Calculated properties

With r2SCAN, we obtain for orthorhombic MgIr6Ga5 [Cmmm, No. 65] an imaginary part of the dielectric constant due to interband transitions at 3 eV of 14 and an imaginary part of the dielectric constant due to interband transitions at 5 eV of 7.0. Calculations on orthorhombic Sr2In3 [Fdd2, No. 43] with r2SCAN yield an In 5s orbital occupancy per atom of 1.3, an occupied In 5s band center relative to the Fermi level of -5.11 eV, an In 5p orbital occupancy per atom of 2.5 and an occupied In 5p band center relative to the Fermi level of -1.81 eV. With r²SCAN+SOC, we obtain for triclinic C6H18N16O6 [P-1, No. 2] a spin-orbit-induced spin splitting in the valence band of 0.00 meV, a valence-band spin-splitting constant of 0.00 eV Å, a conduction-electron spin splitting of 0.00 meV and a conduction band spin splitting parameter α_c of 0.00 eV Å. Calculations on YSi [Cmcm] with r2SCAN yield an enthalpy of formation of -0.87 eV atom⁻¹. Calculations on monoclinic CaMn6AlGe5 [Cm, No. 8] with r2SCAN yield a closest Al–Ge contact distance of 2.48 angstrom, a closest Mn–Ge contact distance of 2.53 angstrom and a closest Ca–Ge contact distance of 2.82 angstrom. Calculations on cubic NbWCr4 [F-43m, No. 216] with r2SCAN yield a total DOS at the Fermi energy calculated with SOC of 1.23 per eV per atom and a cohesion energy calculated with SO coupling of 4.43 eV atom⁻¹. With r²SCAN+U+rVV10, we obtain for orthorhombic MnSO3·3H2O [P212121, No. 19] an electron effective mass along the a axis of 1.0 mₑ, a conduction-band effective mass along c of 2.6 mₑ and an electron effective mass m_e* along the b direction of 3.6 mₑ. With r2SCAN, we obtain for rhombohedral La4MgAgZn2 [R-3m, No. 166] a volume per atom of 27.9 A^3/atom. Calculations on orthorhombic Rh5CuAl6 [Immm, No. 71] with r2SCAN yield a real part of the relative permittivity at 633 nm of -5.1 and an imaginary part of the dielectric function at 633 nm of 12. With r2SCAN, we obtain for YAgGa3 [I4mm] a N(E_F) of 0.15 per eV per atom. With r²SCAN+rVV10, we obtain for triclinic C32H32CuN2O10 [P-1, No. 2] a magnitude of the Cu quadrupole coupling constant of 29.3 MHz and a highest Cu NQR frequency of 15.0 MHz. Calculations on hexagonal Y3Rh9Sn3P2 [P-62m, No. 189] with r2SCAN yield a N(E_F) of 0.40 per eV per atom. With r²SCAN+U, we obtain for trigonal Ac3Al2MoO9 [P-3m1, No. 164] an electron effective mass of 0.48 mₑ. Calculations on monoclinic YFeGe2O7 [C2/m, No. 12] with r²SCAN+U yield a mean atoms-in-molecules (AIM) charge on Y of 2.31 e, a mean atoms-in-molecules (AIM) charge on Fe of 1.98 e, a mean atoms-in-molecules (AIM) charge on Ge of 2.50 e and a mean atoms-in-molecules (AIM) charge on O of -1.33 e. With r²SCAN+U, we obtain for orthorhombic CuPtO2 [Pmmm, No. 47] a real part of the relative permittivity at 633 nm of 3.5 and an imaginary part of the dielectric function at 633 nm of 5.9. With r²SCAN+rVV10, we obtain for C8H9IO2 [Cmc21] a computed lowest direct energy gap with spin–orbit effects of 3.84 eV.